Calculated properties

| formula | space group | system | method | remark | result |
|---|---|---|---|---|---|
| MnRu2RhGa2 | C2/m | - | HSE12s | not the ground state | total magnetic moment per atom 0.60 Bohr magnetons per atom |
| Hf2Ti3N4 | P-3m1 | Zr_{Ti} center (3-fold site), 1 in every 12 substituted | SevenNet-0 (machine-learned potential) | - | ΔE_sub 0.52 eV |
| ZrMo2B4 | C2/m | - | r2SCAN+SOC | - | N(E) within ~0.4 eV of EF 0.344 states/eV per atom |
| PdAu3In3Sn3 | P3m1 | neutral V_{Sn} center (4-fold site), 30-atom simulation cell | HSE06 | doubtful | N(E) within ~0.4 eV of EF 0.324 states/eV per atom |